Compound; Symmetry; Case; Functional; Volume [Å³/atom]
Cl₂O₂S; Fdd2; at 2 GPa; rVV10; 18.6